DFT results

Crystal & Case & Functional & Remark & Common logarithm of the zero-point-corrected back-reaction rate in s⁻¹ at 125 °C & Common logarithm of the zero-point-corrected back-reaction rate in s⁻¹ at 400 °C \\
\hline
a Si dangling bond (backed by two N and one O) near the interface of Si4O5N2 on Si(001) & 1.9 Å into the amorphous Si4O5N2 from interface 1, total charge 0, reaction: Si-H + NH3 → Si-NH2 + H2 & HISS + transition-state theory with a kT/h prefactor & one path at one site in one model; a route with other bond changes is lower; an end point may not be fully relaxed; more than one step, with one saddle converged; not checked against measurements & -21.6 & -7.3 \\
V_O near the a-SiO2/a-InGaZnO4 interface, model 2 & 2.1 Å into the amorphous InGaZnO4 from interface 2, total charge 0, reaction: the O vacancy + H2 → 2 H on its cations & r2SCAN + transition-state theory with a kT/h prefactor & one path at one site in one model; the H2 is bound to the site; not checked against measurements & -0.2 & 5.4 \\
near-interface N-Si2 dangling bond in the Si3N4/Si(001) system & 4.3 Å into the amorphous Si3N4 from interface 2, total charge 0, reaction: N• + H2 → N-H + H & RPBE + transition-state theory with a kT/h prefactor & one path at one site in one model; not checked against measurements & 9.8 & 11.3 \\
O vacancy near the interface of SiO2 on Si0.5Ge0.5(001) at the in-plane lattice constant of Si & 0.9 Å into the Si0.5Ge0.5 from interface 1, total charge 0, reaction: Si-Si + H2 → Si-H + H-Si & HISS + transition-state theory with a kT/h prefactor & one path at one site in one model; not checked against measurements & -15.7 & -3.8 \\
oxygen vacancy (V_O) close to the interface between amorphous HfO2 and amorphous InGaZnO4 & 1.0 Å into the amorphous InGaZnO4 from interface 1, total charge +1, reaction: H in the O vacancy → the vacancy + H on a nearby anion & HSE06 + transition-state theory with a kT/h prefactor & one path at one site in one model; may include a change elsewhere in the stack; the products have a lower arrangement; not checked against measurements & 3.3 & 7.4 \\
oxygen vacancy (V_O) close to the interface between amorphous HfO2 and amorphous InGaZn4O7 & 1.8 Å into the amorphous InGaZn4O7 from interface 1, total charge 0, reaction: the O vacancy + H2 → 2 H on its cations & r2SCAN+rVV10 + transition-state theory with a kT/h prefactor & one path at one site in one model; more than one step, with one saddle converged; not checked against measurements & -1.2 & 4.8 \\
S vacancy near the interface of a-HfO2 on ML MoS2 & 1.5 Å into the monolayer MoS2 from interface 1, total charge +1, reaction: H in the S vacancy → the vacancy + H on a nearby anion & HISS + transition-state theory with a kT/h prefactor & one path at one site in one model; the products have a lower arrangement; not checked against measurements & -24.7 & -9.1 \\
•Si≡O3 defect near the SiO2/Si(001) interface & 3.1 Å into the amorphous SiO2 from interface 1, total charge 0, reaction: Si• + H2 → Si-H + H & LC-ωPBE + transition-state theory with a kT/h prefactor & one path at one site in one model; the products have a lower arrangement; the same calculation in HSE06 missed its lab check & 9.8 & 11.3 \\
C dangling-bond center (C occupying an outermost-layer Si site, three back bonds to C) near the interface in model 4 of SiO2 on the (0001) and (000-1) faces of 4H-SiC & 0.9 Å into the 4H-SiC from interface 1, the Si face, (0001), of 4H-SiC against SiO2, total charge 0, reaction: C-H + H2O → C-OH + H2 & r2SCAN+rVV10 + transition-state theory with a kT/h prefactor & one path at one site in one model; the products have a lower arrangement; not checked against measurements & -8.3 & 0.6 \\
near-interface oxygen vacancy in the a-Al2O3/ZnO(11-20) stack & 5.5 Å into the ZnO from interface 1, total charge +1, reaction: H in the O vacancy → the vacancy + H on a nearby anion & r2SCAN + transition-state theory with a kT/h prefactor & one path at one site in one model; the products have a lower arrangement; not checked against measurements & 2.3 & 6.9 \\
Si dangling orbital (•Si≡Ge2Si) in the near-interface region of HfO2/SiO2 on (001)-oriented Si0.75Ge0.25 strained to the Si lattice & 0.6 Å into the Si0.75Ge0.25 from interface 4, the lower (001) face of Si0.75Ge0.25 against SiO2, total charge 0, reaction: Si-H + HF → Si-F + H2 & HISS + transition-state theory with a kT/h prefactor & one path at one site in one model; the products have a lower arrangement; not checked against measurements & -13.2 & -2.3 \\
N vacancy near the Si3N4/GaN interface, polar faces of GaN & 3.9 Å into the GaN from interface 1, the Ga face, (0001), of GaN against Si3N4, total charge +1, reaction: the N vacancy + H2 → 2 H on its cations & r2SCAN + transition-state theory with a kT/h prefactor & one path at one site in one model; not checked against measurements & -14.0 & -2.8 \\
oxygen vacancy (V_O) close to the interface between amorphous HfO2 and amorphous SiO2 & 2.7 Å into the amorphous HfO2 from interface 1, total charge 0, reaction: the O vacancy + H2 → 2 H on its cations & r2SCAN + transition-state theory with a kT/h prefactor & one path at one site in one model; not checked against measurements & -19.9 & -6.3 \\
unsaturated Ga bond with As_2O back-bonds near the interface of Al2O3 on cation-terminated In0.5Ga0.5As(001) & 0.5 Å into the In0.5Ga0.5As from interface 2, the lower cation-terminated (001) face of In0.5Ga0.5As against Al2O3, total charge 0, reaction: among the atoms of Ga• + HF, a step that breaks In-As, In-F, Al-O and O-H and forms Ga-F, In-H and Al-F & HSE06 + transition-state theory with a kT/h prefactor & one path at one site in one model; a more direct path may be much lower; the products have a lower arrangement; not checked against measurements & 9.6 & 11.2 \\
V_N defect in the interface region of Si2N2O on Si(001) & 4.3 Å into the amorphous Si2N2O from interface 1, total charge +1, reaction: among the atoms of the N vacancy + H2, a step that breaks Si-Si and H-H and forms N-Si, Si-H, Si-H and Si-H & HISS + transition-state theory with a kT/h prefactor & one path at one site in one model; a more direct path may be much lower; the H2 is bound to the site; not checked against measurements & -1.6 & 4.6 \\
a Ge dangling bond (backed by two Si and one Ge) near the interface of SiO2 on relaxed Si0.75Ge0.25(001) & 0.9 Å into the Si0.75Ge0.25 from interface 1, total charge +1, reaction: Ge-H + H on an anion → bare Ge + H2 & HSE06 + transition-state theory with a kT/h prefactor & one path at one site in one model; this method missed its lab check & 7.3 & 9.8 \\